First-principles data

## hexagonal lanthanum oxide, V_{O}–Zr_{La} complex, charge +2, spin 1/2, on the O site with 4 La at a mean 2.39 Å, about C3v symmetry, nucleus: O with 6 La at 2.59 to 2.82 Å, 2.59 Å from the atom with the most spin, mean of 3 alike
HSE06 results
¹⁷O isotropic hyperfine coupling constant: -6.14 MHz
A_dip(¹⁷O) (A∥ = A_iso + 2A_dip): -0.83 MHz
oxygen-17 quadrupole coupling constant (QCC): 0.59 MHz
η_EFG: 0.14
spin density integrated over the atom's Voronoi cell: 0.008 electrons
atomic s spin population ρs (PAW sphere): 0.001 electrons

## NiCl2(10-14) with a single NiCl2 unit added, reaction Ni(NMe2)2* → Ni(NMe2)2(g) at the added Ni atom (originally bonded to 4 Cl), 1.44 nm² cell
r2SCAN+rVV10 results
remark: not checked against measurements; its electronic state is in doubt
E_des of the etch product: 2.39 eV

## Mg1 O2 Zn1 [Pmc21, orthorhombic], Na_{Mg}, an ordered alloy
HSE06 results
remark: a further charge may be stable; not checked against measurements
highest thermodynamically stable charge state: 1 e
minimum stable charge state: -1 e

## reaction TiF4* + H* → TiF3* + HF* on Al-terminated γ-TiAl(110) precovered with 8.8 H per nm², 1.37 nm² cell
harmonic transition-state theory on r2SCAN+rVV10//rev-vdW-DF2 results
remark: the same calculation in rev-vdW-DF2 missed its lab check on clean surfaces' barriers; the energy of spin polarization is rev-vdW-DF2's; a lower path, on which other bonds change too, may exist; only an estimate, as no saddle converged; the slab's lower magnetic state isn't used; may be too fast, as any rise to the separated fragments isn't counted
log10(kf/s⁻¹) at 200 °C, per site at unit coverages: -12.4
log10(kf/s⁻¹) at 300 °C, per site at unit coverages: -7.8
log10(kf/s⁻¹) at 400 °C, per site at unit coverages: -4.6

## indium gallium oxide (amorphous, 1 In per 5 Ga), O atom (bonded to 1 In and 2 Ga; 3.18 Å from the defect) at interstitial H (charge -1; as H on metal; nearest metals Ga at 1.6 Å, Ga at 2.3 Å, Ga at 2.4 Å, Ga at 2.8 Å and Ga at 3.0 Å)
r2SCAN results
remark: not checked against measurements; a learned potential made the glass; usually not the lowest form at this charge; without the cell's charged background, about 0.2 eV higher per unit of positive charge; with the core hole its sign may differ
O 1s binding energy shift without final-state effects, relative to the O average in the defect-free film: -0.77 eV
change in the atom's initial-state O 1s binding energy on introducing the defect: -0.02 eV

## monoclinic hafnium oxide, H_{i}–Ca_{Hf} complex, net spin 0 μB at charge +1 and 1 μB at charge 0, in a metastable form at charge 0
HSE06 results
remark: one charge is never the lowest (negative U); the carrier changes its orbital on the way; one vibration describes it poorly; from an extrapolated curve; such barriers missed their lab check, and real ones can be far lower
height of the crossing point above the initial-state minimum in the configuration coordinate diagram, electron capture at q = +1: 0.00 eV
nonradiative electron capture barrier in the Marcus approximation, charge state +1 before capture: 0.06 eV

## low-density amorphous structure of InGaZnO4 at 4.75 grams per cubic centimetre, H atom (neighbours In at 1.84 Å (which has 4 O), Zn at 1.85 Å (4 O); nearest O at 2.60 and 2.61 Å) at an O vacancy holding one H (charge 0; as H on metal; the missing O was bonded to 2 In and 1 Zn; nearest metals In at 2.1 Å, Zn at 2.5 Å, In at 2.5 Å, Zn at 2.6 Å and Zn at 3.7 Å)
HSE06 on r2SCAN geometries results
remark: a learned potential made the glass; this form is never the stable one in HSE06
s contribution to the local spin moment in the PAW sphere: 0.009 electrons

## CrF3(01-12), fivefold site, reaction CrCl3* → Cr vacancy + CrCl3(g) at a top Cr atom (originally bonded to 5 F), 1.27 nm² cell
r2SCAN+rVV10 results
remark: not checked against measurements; a state may be metastable; includes a rearrangement of the surface
E_des of the etch product: 5.38 eV

## hafnon (hafnium silicate), H_{i}–F_{O} complex, charge -1, spin 1/2, about C1 symmetry, nucleus: O with 1 Si at 1.61 Å and 2 Hf at 2.20 Å, 2.2 Å from the atom with the most spin
r2SCAN on HSE06 geometries results
remark: this charge is never the stable one; in a test radical the isotropic part was over 25% off the all-electron value
¹⁷O isotropic hyperfine coupling constant: -3.22 MHz
A_dip(¹⁷O) (A∥ = A_iso + 2A_dip): -1.58 MHz

## amorphous phase of In-Ga-Zn-O with 2:3:1 cation stoichiometry, O atom (bonded to 3 Ga at 1.81 to 2.11 Å), defect-free, quenched sample 7
HSE06 on r2SCAN geometries results
remark: such values missed their lab check; a learned potential made the glass
¹⁷O NMR quadrupolar coupling parameter C_Q: 5.58 MHz

## amorphous phase of In-Ga-Zn-O with 2:1:2 cation stoichiometry, O atom (neighbours Zn at 1.86 Å (which has 4 O), Zn at 1.89 Å (4 O), In at 2.10 Å (6 O)), defect-free, quenched sample 6, 1 eV broadening, energy scale calibrated to ZnO's measured peak
LAK with a full core hole on r2SCAN geometries results
remark: not checked against measurements; a learned potential made the glass
O K-edge absorption cross section at the 1st of 4 peaks: 0.89 Mb
O K-edge absorption cross section at the 2nd of 4 peaks: 0.72 Mb
σ_peak (O K-edge XAS, peak 3 of 4): 0.54 Mb
O K-edge NEXAFS peak height (absolute cross section, 4th of 4 peaks): 0.51 Mb

## α-cristobalite SiO2(101) with 4.9 single silanols per nm², band of the twist of SiH2 bonded to I and O (mixed with the rock of SiH2 bonded to I and O; one mode per cell) at the reacting site before the step O-SiH2I* + H2O → O-SiH2(OH)* + HI (earlier: SiH2I2 binds at O-H and loses I as HI), 1.6 nm² cell
PBEsol results
remark: not checked against measurements
infrared intensity I⊥ (per cell, field perpendicular to the surface plane): 1.3 km/mol

## fluorinated monoclinic HfO2(-111), with 18.3 F per nm², reaction Hf* + 4 F* + 3 CH3COOH(g) → Hf vacancy + HfF(CH3COO)3(g) + 3 HF(g) at a top Hf atom (originally bonded to 6 F; already out on the surface, 6.3 Å from its lattice site), in a rebuilt form of the surface, 1.31 nm² cell
RPBE//r2SCAN+rVV10 results
remark: r2SCAN+rVV10 missed its lab check on which materials etch; the last uptake includes an O atom's return to its site; the surface has many rebuilt forms, and lower ones may exist; the surface is metastable, as it has a lower form
ΔE_rxn per atom removed (overall reaction): 1.84 eV

## β-Ga2O3, clean (010) surface, ordered monolayer of the carboxylic acid C7H6O2 (R-COOH → RCOO* + H*, R = phenyl, H* on a surface anion), 4.37 molecules per nm², 3 per cell
rev-vdW-DF2 results
⟨N_bonds⟩ (molecule–surface): 1.67 per molecule
average adsorbate–substrate bond length d(O–Ga): 2.01 Å

## reaction CH* → C* + H* on Si-terminated tetragonal WSi2(112) precovered with 4.8 F per nm², 1.24 nm² cell
rev-vdW-DF2 results
remark: this method missed its lab check on clean surfaces' barriers; the surface itself rearranges
Ea from the adsorbed reactant: 1.79 eV
reverse activation energy relative to the separately adsorbed products: 0.65 eV
transition-state energy relative to that on the clean surface, both referenced to the gas phase: -0.03 eV

## gas-phase dissociative electron attachment e⁻ + SiCl3(hfac) → SiCl2(hfac)⁻ + Cl, hfac: hexafluoroacetylacetonato
PBE0-D3(BJ)//ωB97X-D3(BJ) results
remark: not checked against measurements
thermochemical threshold at 0 K: 0.20 eV

## Co at the coincidence interface of Ir(111) with two sheets of graphene, one solute atom per 0.83 nm², matched at 13:16 surface cells, rotated by 13.9°, graphene strained by -0.5% and -0.5%
rev-vdW-DF2 results
remark: not checked against measurements; an idealized interface, with no sites tried inside the graphene
min E_seg vs. substitutional solute in bulk Ir (E_seg < 0: segregation favored): -0.21 eV

## amorphous phase of In-Ga-Zn-O with 3:1:1 cation stoichiometry, In atom (bonded to 6 O; 3.79 Å from the defect) at an O vacancy with one H 2.9 Å away (charge -1; as H on metal; the missing O was bonded to 2 In, 1 Ga and 1 Zn; the metals nearest to the vacant site are In at 1.4 Å, Ga at 1.7 Å, In at 2.5 Å, Zn at 2.5 Å and In at 3.6 Å)
LAK on r2SCAN geometries results
remark: such values missed their lab check, which had only other elements; a learned potential made the glass; metals trap two of the electrons, and in HSE06 such forms are almost never as stable as charge +1; the sign means little, as η is near 1
¹¹⁵In C_Q: -98 MHz

## O vacancy filled by one H in amorphous Ga-Sn-Zn oxide, Ga:Sn:Zn atomic ratio 1:2:4, charge 0, with H bonded to Sn at 1.82 Å, Zn at 1.92 Å, and 2.68 Å from the nearest O
r2SCAN results
remark: a learned potential made the glass
QB(H): -0.45 e

## glassy Al3O3N, reaction Al-O + NH3 → Al-NH2 + H-O of one molecule with one Al-O bond, at one 1.78 Å bond picked for a low transition state and for a low product, with the attacked Al bonded to 4 O and 1 N, and the leaving O to 3 Al at angles of 131° and 134° to the bond
transition-state theory on r2SCAN+rVV10 results
remark: not checked against measurements; a learned potential made the glass; other bonds change too; may be several orders of magnitude too high; the search is unsure in glasses with a metal; the attacked bond doesn't fully break; no tunnelling or back reaction
common logarithm of the rate per bond in s⁻¹ at sorption equilibrium with 1 bar of gas at 25 °C: -14.7

## interstitial H in amorphous In-Ga-Zn oxide (In:Ga:Zn = 2:1:1), 171-atom sample no. 8
HSE06 + transition-state theory with r2SCAN prefactors results
remark: a learned potential made the glass; the activation energy is too high, to judge by measurements
log D0 (base 10, D0 in cm²/s) from the Arrhenius relation D = D0 exp(-Ea/kT), q = +1, 100 to 400 °C: -2.0

## Ti diffusion along the Σ7 (321)[-111] symmetric tilt grain boundary in fcc Ir
RPBE results
remark: the same calculation in r2SCAN missed its lab check
segregation energy from the Ir lattice interior, most stable bulk site as reference (negative = stable segregation): -0.04 eV

## a 4-atom Zn cluster on Si(111), with one CH3 on each top Si atom, lowest flat-lying form
r2SCAN+rVV10 results
minimum Zn–Zn distance within the cluster: 2.65 Å
shortest distance to a surface H atom: 2.85 Å
Σq_Bader over the cluster atoms: 0.06 e
net spin magnetisation of the cluster by Hirshfeld partitioning: 0.0 Bohr magnetons
E_adh (vs. isolated cluster at its as-adsorbed geometry, positive if bound): 0.55 eV

## the reaction MoO2Cl2* + SiI3* → MoO2Cl* + SiClI3* on Si-terminated hexagonal MoSi2(10-11)
r2SCAN+rVV10//rev-vdW-DF2 results
remark: the same calculation in rev-vdW-DF2 missed its lab check; the surface itself rearranges; an adsorbate has partly split; a lower path, on which other bonds change too, may exist
E_act vs. separately adsorbed reactants: 2.60 eV

## gallium zinc oxide (amorphous, 1 Ga per 2 Zn), O atom (neighbours Ga at 1.84 Å (which has 4 O), Ga at 1.92 Å (4 O), Zn at 1.97 Å (4 O), Zn at 2.42 Å (5 O)), defect-free, quenched sample 1, 1 eV broadening, energy scale calibrated to ZnO's measured peak
r2SCAN with a full core hole results
remark: not checked against measurements; a learned potential made the glass
O K-edge absorption cross section at the 1st of 3 peaks: 1.42 Mb
O K-edge absorption cross section at the 2nd of 3 peaks: 0.57 Mb
σ_peak (O K-edge XAS, peak 3 of 3): 0.43 Mb

## antiferrodistortive strontium titanate, Mn_{Ti}, charge -2, spin 5/2, about Ci symmetry
PBEsol on HSE06 geometries results
remark: some of the distortion may be the host's own
sum of Mn atomic spin populations: 4.18 electrons
sum of O atomic spin populations: 0.36 electrons
sum of Sr atomic spin populations: 0.01 electrons
sum of Ti atomic spin populations: 0.45 electrons

## InF3(01-12), ligand transfer F* + TiCl4 → Cl* + TiFCl3, which hands Cl to a top In atom (originally bonded to 6 F; already with 1 Cl in place of as many F), 1.17 nm² cell
RPBE//r2SCAN+rVV10 results
remark: not checked against measurements
E_ads of the reactant prior to reaction (more negative = stronger binding): 0.11 eV
E_rxn, isolated reactants to isolated products: -0.07 eV

## interstitial O near the interface of amorphous HfO2 on amorphous InGaZn4O7, 0.1 Å into the amorphous HfO2 from interface 2, bonded to 1 O at charge +2, bonded to 2 Hf + 1 In at charge -2
HSE06 results
remark: one site in one model; this method missed its lab check; includes rebonding
charge transition level above the a-InGaZn4O7 VBM for +1 → 0, at the fixed geometry of the initial charge state: 3.29 eV
Franck-Condon relaxation energy in charge state 0 after the vertical transition from +1: 1.57 eV
mass-weighted displacement ΔQ between charge states +1 and 0: 20.4 amu^½ Å

## amorphous In-Ga-Zn oxide (In:Ga:Zn = 1:1:4), O atom (bonded to 2 In and 2 Zn; 2.77 Å from the defect) at an O vacancy holding two H (charge 0; as two H on metals; the missing O was bonded to 2 In and 2 Zn; nearest metals In at 2.0 Å, Zn at 2.1 Å, Zn at 2.2 Å, In at 2.9 Å and Ga at 3.1 Å)
LAK on r2SCAN geometries results
remark: such values missed their lab check; a learned potential made the glass
¹⁷O NMR quadrupolar coupling parameter C_Q: 2.63 MHz

## reaction in which OH⁻ cleaves the Hf–N bond of Hf(OH)3-NHHf(OH)3, a model fragment of an oxidised hafnium nitride surface, in an aqueous medium, 3 further explicit waters, etchant at 1 mol/L, hydrolysis
r2SCAN-D4/SMD//B3LYP-D4 results
remark: this method missed its lab check; the change with temperature is unreliable; the metal has fewer neighbors than in many solids, so may react far more easily than its film; the metal may hold too few waters; ωB97M-V's barriers on metals are below measured ones; forms with a further bridge, which can be much lower, were left out
log₁₀(k_TST/s⁻¹) per bond (80 °C, [etchant] = 1 M): 5.1

## 4H-silicon carbide, K_{Si}, 4H polytype, quasi-cubic (k) Si site, charge +1, 2 unpaired electrons, no free-carrier scattering, averaged over directions
r2SCAN + T-matrix and Boltzmann transport results
remark: this method missed its lab check on dopants that give free carriers; the defect's scattering is probably a little low; leaves out scattering by the defect's spin or reorientation
defect concentration nd that lowers κL by 10% at 300 K: 1.7e+18 cm^-3
defect concentration nd that lowers κL by 50% at 300 K: 4.6e+19 cm^-3

## bixbyite yttrium oxide, Ca_{Y}–Al_{Y} complex, charge 0, spin 1/2, on the Y site with 6 O at a mean 2.28 Å and the Y site with 6 O at a mean 2.28 Å, about C1 symmetry, nucleus: O with 4 Y at 2.23 to 2.35 Å, 2.81 Å from the atom with the most spin
HSE06 results
remark: a lower, rearranged state exists
site-projected net spin of p character (PAW sphere): 0.041 electrons